- Ba2C3 in #58: vdW-DF3-opt1 computed lowest direct band-gap energy E_dir 0.978 eV